DFT results

Within PBEsol+D3(BJ)-ATM, Vac_Rh (q = 0) (next to 3 Sn and 6 U) in hexagonal URhSn intermetallic in No. 189 (supercell of 27 atoms) is found to have a mean density of states in a window of roughly ±0.4 eV centred on EF of 1.999 states/eV per atom, an electron spin polarization in an energy window around EF of 77.04 %, a cell spin magnetic moment of 19.9 μB and a maximum spin magnetic moment on a single atom of 1.987 μB.

Pb_In (site 3 of 3) in tetragonal yttrium indium gallium nitride YIn₆GaN₈ in No. 111 (1 in every 12 substituted) was studied in GGA-PBEsol, where its theoretical largest spacing between adjacent energy levels near the Fermi level equals 0.238 eV and its theoretical E_gap (HOMO-LUMO) equals 0.000 eV.

Within r²SCAN+D3(BJ), Sn_Hf (q = 0) (site 1 of 2) in trigonal hafnium tantalum tin sulfide Hf₂TaSnS₈ in No. 156 (pure-element reservoirs, 48-atom supercell) is found to have an E_f of 4.42 eV.

Within HSE, a (110) slab of orthorhombic Ti₃SiO in No. 63 (film 9.0 angstroms in thickness) is found to have a theoretical energy band gap of 0.00 eV.